DFT results

Within r²SCAN, PtY8Zn2 (C2/m) is found to have a Curie Weiss temperature of 35 K. Within r²SCAN+U, Mn6NaO24P7 (P21/m) is found to have a Curie Weiss temperature of -4.1 K. Within r²SCAN, GdSiO (R-3m) is found to have a Curie Weiss temperature of -48 K. Within r²SCAN+U+rVV10, CoSeO3·H2O (P21/c) is found to have a Curie Weiss temperature of -41 K. C22H24N4NiO8 (P-1) was studied in r²SCAN+rVV10, where its Curie Weiss temperature equals -1.1 K. Within r²SCAN+U, Bi2NiO6 (Pnnm) is found to have a Curie Weiss temperature of -10 K. Within r²SCAN+U, GdMnO6Sb (P312) is found to have a Curie Weiss temperature of 1.3 K. Ni6SbY12 (Im-3) was studied in r²SCAN, where its Curie Weiss temperature equals 2.7 K.